[r²SCAN] Si5C2Sn3 in Cm, monoclinic, -1% strain applied along the [010] axis: lattice parameter a = 13.67 angstrom, unit-cell edge length b = 3.279 angstrom, lattice parameter c = 10.04 angstrom, density = 4.625 g cm⁻³, avg. NN distance r_NN = 2.151 angstrom, shortest Si–X distance (X in the first shell) = 1.814 angstrom
[MACE-MPA-0+D3(BJ) (machine-learned potential)] tetragonal CHN, at p = 1 GPa (remark: doubtful: it relaxed to a cell whose proportions differ from the given one's by over 8%): volume = 10.2 Å³/atom
[sX-LDA] CsInBiH in P3m1: median ħω of optical transitions = 2.277 eV
[PBEsol] GaAl3N2As2 in Cm, -1.5% biaxial strain in the (010) plane, other dimensions held: density of electronic states g(E) within roughly 0.2 eV on either side of the Fermi level = 0.024 states/eV per atom, E(ε) − E(0) = 4.734 meV atom⁻¹, mean in-plane stress (negative in compression) = -3.289 GPa